[AM05] hexagonal Mn5Ga3 (P63/mcm) (remark: doubtful: it includes the strain energy of another functional's geometry): heat of formation = 0.0 eV atom⁻¹
[r²SCAN+D4] rhombohedral NaCu3O2 (R-3m) (remark: doubtful: it includes the strain energy of another functional's geometry): heat of formation = -0.7 eV atom⁻¹
[BLYP+D3(BJ)] wurtzite CdO: softest optical mode frequency at q = 0 (negative if unstable) = 61.73 cm^-1
[GGA-PBE] orthorhombic In4Ga4Se6TeS (Amm2): largest S–ligand distance in the first coordination shell = 2.333 Å